Simulation summary

In experiments on Ga2O3 (β, C2/m), the electronic permittivity is 3.57. We ran r2SCAN on Rh2O3(II)-type gallium oxide and found that its ion-clamped dielectric constant (r²SCAN) is 4.21.
We ran r²SCAN+rVV10 on La4CoBi2 (I4/mmm) and found that its net magnetic moment μ is 0.00 μB per atom.
We ran r2SCAN on the (101) facet of orthorhombic Fe$_5$Co$_6$Al (Immm) and found that its surface energy γ is 2.89 J m⁻².
When orthorhombic Ga$_5$P$_3$Te$_3$ (Pmm2) is calculated with Boltzmann equation in the hybrid HSE06, the wave-like tunneling fraction of κ$_L$ at room temperature from the Boltzmann transport equation with HSE06 is 1.08 % and the HSE06 mean relative line width of the phonon modes at room temperature from the Peierls-Boltzmann equation is 1.00 %.
When orthorhombic P$_4$ON$_6$ (Pnnm) is calculated with HSE06, the computed band-gap energy is 6.02 eV.
When monoclinic TlBiP$_2$Se$_6$ (P2$_1$/c) is calculated with HSE06, with r²SCAN's spin-orbit correction, the computed band gap energy E$_g$ of the photodiode material is 1.48 eV.
We ran HSE06 on orthorhombic BaIn$_4$Te$_7$ (Pmn2$_1$) and found that its computed band-gap energy is 1.57 eV.
We ran r²SCAN+U on triclinic NiAsO$_3$ (P1) and found that its density is 5.02 g/cc and its formation energy ΔE$_{cp}$ relative to the most competing phases is 55 meV atom⁻¹.